Calculated properties

Compound; Case; Functional; Remark; Result
monoclinic (P21/c) Hf0.5Zr0.5O2 with Sb on 12.5% of the cation sites and compensating vacancies on 3.12% of the O sites; stress-free, one quasi-random Hf14Zr14Sb4O62 cell; r2SCAN; not checked against measurements; "minimum pseudocubic lattice parameter 5.182 Å; length of the middle pseudocubic axis 5.182 Å; longest pseudocubic lattice parameter 5.402 Å"
Ta(NH₂)Br₄* → Ta(NH)Br₄* + H* on the N-terminated ε-TaN(10-11) surface; -; harmonic transition-state theory on r²SCAN+rVV10//rev-vdW-DF2; "the same calculation in rev-vdW-DF2 missed its lab check on barriers; only an estimate, as no saddle converged; a reactant or product has no intact minimum"; log10 of the reverse rate constant in s⁻¹ at 300 °C, per site at unit coverages -5.8